Compound	Space group	Functional	E$_{form}$ [eV per atom]
Ni$_2$Ga$_2$Sn	P$\bar{3}$m1, no. 164	DFT-PBE	-0.3
KCuSe	P6$_3$/mmc, no. 194	DFT-HSE06	-0.8
double perovskite Pb$_2$MgTeO$_6$	Fm$\bar{3}$m, no. 225	DFT-r2SCAN	-1.6
HfVRhAl	F$\bar{4}$3m, no. 216	DFT-PBE	-0.6